- amorphous SiO$_2$ surface bearing 4.1 OH groups per nm², reaction [C4H9O3P]H* + Hf(MeCp)2Me(OMe) → [C4H9O3P]Hf(MeCp)2(OMe)* + CH4 (Hf(MeCp)2Me(OMe) = methoxo(methyl)bis(methylcyclopentadienyl)hafnium) at a full inhibitor layer of butylphosphonic acid (bound by BuPO3H2 + OH* → PC4H10O3* + H2O; 3.4 per nm²), less one molecule per cell,, lateral cell area 1.45 nm², under 10 Pa of gas: transition-state theory on rev-vdW-DF2//r2SCAN+rVV10 (remark: not checked against measurements; from a constrained structure, not a true saddle; one patch of a glass that a learned potential made; the slab has a lower form; the true top may be higher; with estimated vibrations) log10 of the net rate per site in s⁻¹, ignoring competing reactions (150 °C) -3.4, log10 of the net rate per site in s⁻¹, ignoring competing reactions (250 °C) -3.4, log10 of the net rate per site in s⁻¹, ignoring competing reactions (350 °C) -3.5
- Si$_{22}$C$_{22}$O$_{33}$H$_{66}$ supercell representing low-k OSG (SiCOH) with one terminal methyl per Si, one CH4 molecule, at the minimum-energy site of one simulation cell, centre 2.48 Å from the closest atom of the guest-free glass, closest contact H···H = 2.23 Å: r2SCAN on r2SCAN+rVV10 geometries (remark: not checked against measurements; the glass is a bond-switching model) solution energy (from the free gas, negative if bound) 0.02 eV
- NiAl (Pm-3m), (3 3 -1) surface, unreconstructed, vicinal to (110), lowest-energy edge termination in PBEsol at midway chemical potentials, whose least coordinated atom is Al with 7 neighbours, with 0.5 more Al atoms per period than the crystal and its terraces would have: DFT (PBEsol) (remark: not checked against measurements) surface energy (chemical potentials midway between the pure elements' limits) 2.0 J/m²
- polar Pca2₁ phase of HfO$_2$ with 9.38 cat.% Co and compensating vacancies on 4.69% of O sites, relaxed lattice parameters and positions (zero stress), one Hf$_{29}$Co$_3$O$_{61}$ SQS, no configurational averaging: r2SCAN+rVV10 (remark: not checked against measurements) Hill bulk modulus 206 GPa, Hill shear modulus 91 GPa
- H-covered Si(001)-2×1, band of the scissor of BH2 bonded to Ge and Si (one mode per cell) at the reacting site after the step BH3(g) + H* → BH2* + H2(g) (at a surface Ge atom next to Si), 2.4 nm² cell: rev-vdW-DF2 (remark: the product may have lower forms) harmonic wavenumber 1051 cm-1
- 4H-SiC, La on the C site (La$_{C}$), 4H, C(h) site, q = -1, La off-site after relaxation, no phonon-carrier scattering, n$_{def}$ = 1e20 cm⁻³: PBEsol (partly with r2SCAN force constants) + T-matrix and Boltzmann transport (remark: the same calculation in r2SCAN missed its lab check on dopants that give free carriers; the defect's scattering is probably a little low; from a small supercell, whose images affect the defect strongly) mean phonon-defect scattering rate (2 THz) 5.3 ns⁻¹, mean phonon-defect scattering rate (3 THz) 420 ns⁻¹, mean phonon-defect scattering rate (4 THz) 300 ns⁻¹, mean phonon-defect scattering rate (6 THz) 110 ns⁻¹, mean phonon-defect scattering rate (8 THz) 200 ns⁻¹, mean phonon-defect scattering rate (12 THz) 200 ns⁻¹
- clean TiN(100) vs. a-Al$_2$O$_3$ with 7.2 OH/nm², initial uptake of TiCl4 with no inhibitor, precursor partial pressure 10 Pa: transition-state theory on rev-vdW-DF2//r2SCAN+rVV10 (no better than guessing on published processes) (remark: this method missed its lab check on sticking probabilities; first steps on ideal surfaces, not a film's selectivity; one patch of a glass that a learned potential made; the slab has a lower form; this approach missed its lab check on selectivity; uptake on TiN(100) may be too high) log10 of the uptake rate on TiN(100) over that on Al2O3 (150 °C) 0.0, log10 of the uptake rate on TiN(100) over that on Al2O3 (250 °C) 0.1, log10 of the uptake rate on TiN(100) over that on Al2O3 (350 °C) 0.7
- Rh–Pd pair (neutral atoms, isolated), lowest electronic state found, positive when Pd carries the partial positive charge: scalar-relativistic r2SCAN dipole moment (0.8 Å apart) -0.25 D, dipole moment (0.9 Å apart) -0.65 D, dipole moment (1 Å apart) -0.71 D, dipole moment (1.1 Å apart) -0.80 D, dipole moment (1.2 Å apart) -1.32 D, dipole moment (1.3 Å apart) -0.39 D
- elementary step CH$_3$CH(CH$_2$)CH$_3$* → CH$_3$CH(CH$_2$)CH$_2$* + H* at the Al/Ir-terminated (110) surface of IrAl: r2SCAN+rVV10//rev-vdW-DF2 (remark: the same calculation in rev-vdW-DF2 missed its lab check) activation barrier from the adsorbed reactant 0.39 eV
- amorphous InGaZnO4 (cooled at 3 K/ps), O atom (bonded to 1 Ga and 2 Zn; 2.99 Å from the defect) at an O vacancy holding one H (charge -1; as H on metal; the missing O was bonded to 1 Ga and 3 Zn; nearest metals Zn at 2.0 Å, Ga at 2.0 Å, In at 2.1 Å, Zn at 2.8 Å and Ga at 2.9 Å): r2SCAN meta-GGA (remark: such values missed their lab check; a learned potential made the glass; metals trap two of the electrons, and in HSE06 such forms are almost never as stable as charge +1) quadrupole coupling C_Q of ¹⁷O 3.71 MHz, field-gradient asymmetry η 0.52
- the gas-phase ion-pair formation e⁻ + XeF → Xe⁺ + F⁻ + e⁻: PBE0-D3(BJ)//ωB97X-D3(BJ) (remark: not checked against measurements) thermochemical threshold energy at 0 K 9.16 eV
- gas-phase EI fragmentation pathway MoH$_2$Cl$_2$ + e⁻ → MoHCl$_2$ + H⁺ + 2e⁻: ωB97M-V//ωB97X-D3(BJ) (remark: not checked against measurements) thermochemical threshold energy at 0 K 15.92 eV
- step in which adsorbed CH$_3$C(CH)O and adsorbed O react to give adsorbed CH$_3$C(C)O and adsorbed OH on Cu(111): r2SCAN+rVV10//rev-vdW-DF2 (remark: the same calculation in rev-vdW-DF2 missed its lab check) activation barrier from the separately adsorbed reactants 1.34 eV
- the reaction MoOCl4* → MoCl4* + O* on Mo/N-terminated β-Mo2N(001): harmonic transition-state theory on RPBE//rev-vdW-DF2 (remark: it probably has a faster way to split) log10 of the forward rate constant in s⁻¹ (200 °C) -3.3, log10 of the forward rate constant in s⁻¹ (300 °C) -0.4, log10 of the forward rate constant in s⁻¹ (400 °C) 1.6, log10 of the backward rate constant in s⁻¹ (300 °C, per site at unit coverages) -0.5, log10 of the reaction probability per collision from the gas (300 °C) 0.0
- aqueous conversion of [VF5(H2O)]²⁻ (octahedral, triplet) to [VF5]²⁻ (trigonal bipyramidal, triplet), mass-balanced with liquid-phase water: ωB97M-V/SMD//B3LYP-D4 with no outer waters (remark: not checked against measurements) standard Gibbs energy change at 25 °C 13.8 kJ/mol
- gas-phase dissociative ionization e⁻ + MoMeCl3 → MoMeCl2⁺ + Cl + 2 e⁻: PBE0-D3(BJ)//ωB97X-D3(BJ) (remark: not checked against measurements) thermochemical threshold energy at 0 K 12.12 eV
- gaseous B(SH)3, name: tris(sulfanyl)borane: binary-encounter-Bethe (BEB) theory on Hartree-Fock orbitals with an ωB97M-V threshold (remark: not checked against measurements) peak total electron-impact ionization cross section 13.3 Å², electron energy at the peak of the ionization cross section 64 eV
- a free-standing (100) film of 8 cation layers cut from tetragonal (P42/nmc) ZrO2, indexed on a 3.6 × 3.6 × 5.2 Å cell, with 1 × (O added as a peroxide) on each face per 37 Å² cell: r2SCAN+rVV10 (remark: not checked against measurements; it may have no barrier to the lower form; rough, as the bare film leaves this phase; only metastable) energy change from the bare film (per O added as a peroxide, taking up O2, negative if favorable) 0.585 eV
- initially clean Al(111) after adsorption of 1.2 I atoms per nm², 0.83 nm² slab cell: RPBE//r2SCAN+rVV10 (remark: r2SCAN+rVV10 missed its lab check on level shifts) work function 4.26 eV, change in work function from the unmodified surface 0.24 eV
- aqueous conversion of [CoF2(OH)(H2O)3] (octahedral, singlet) to [CoF2(OH)(H2O)3] (octahedral, quintet): PBE0-D3(BJ)/SMD//B3LYP-D4 with no outer waters (remark: not checked against measurements; a closed shell was kept, though an open one is lower) standard Gibbs energy change at 25 °C -44.0 kJ/mol
- bare Mo(110), surface Mo atom (bonded to H and 10 Mo, and to Si of the adsorbate; level with the adsorbate-free surface's top heavy atom) beside reacted Si(nPr)(OMe)3 (split into C5H13O2Si (on Mo) and CH3O (on Mo)), coverage 0.65 per nm²: r2SCAN ΔSCF on r2SCAN+rVV10 geometries (remark: its lab check passed, but had no case like this; other products may be lower) core-level Mo 3d5/2 binding energy (from the Fermi level, calibrated to one measured line) 227.62 eV, core-level Mo 3d5/2 binding-energy shift (relative to the substrate's own line) -0.28 eV, initial-state part of the Mo 3d5/2 shift (relative to the substrate's own line) -0.16 eV, final-state (screening) part of the Mo 3d5/2 shift (relative to the substrate's own line) -0.12 eV
- bare W(110) surface, reaction Hf(NMe2)4 → C8H23HfN4* + H* (by C-H scission; Hf(NMe2)4 = tetrakis(dimethylamido)hafnium) at a full inhibitor layer of isopropanol (bound by iPrOH → C3H7O* + ½ H2; 4.0 per nm²), in-plane cell area 1.48 nm²: rev-vdW-DF2//r2SCAN+rVV10 (remark: not checked against measurements) transition-state energy (relative to the separated reactants) 0.99 eV, activation barrier (from the adsorbed state) 1.59 eV, shift of the transition-state energy by the inhibitor (inhibited less uninhibited surface, each at its best site) 4.03 eV
- Be-doped zincblende Al$_{0.67}$Sc$_{0.33}$N (18.8% cation substitution) with charge-compensating vacancies on 6.25% of the N sites, relaxed lattice parameters and positions (zero stress), one Al$_{23}$Sc$_{16}$Be$_9$N$_{45}$ SQS, no configurational averaging: r2SCAN meta-GGA (remark: not checked against measurements) lattice constant a 4.493 Å
- a-In–Ga–Zn–O with cation ratio In:Ga:Zn = 2:1:1, O atom (neighbours Zn at 1.99 Å (which has 4 O), In at 2.16 Å (6 O), In at 2.19 Å (5 O), Ga at 2.21 Å (5 O); 3.92 Å from the defect) at an O vacancy holding one H (charge 0; as H on metal; the missing O was bonded to 3 In and 1 Zn; nearest metals In at 1.8 Å, Zn at 2.1 Å, In at 2.2 Å, In at 2.4 Å and Ga at 3.3 Å): HSE06 on r2SCAN geometries (remark: not checked against measurements; a learned potential made the glass; it may ionize in a larger cell; this form is never the stable one in HSE06) isotropic ¹⁷O hyperfine coupling -78.0 MHz, principal ¹⁷O hyperfine value (smallest in size) -63.0 MHz, principal ¹⁷O hyperfine value (middle in size) -63.0 MHz, principal ¹⁷O hyperfine value (largest in size) -110 MHz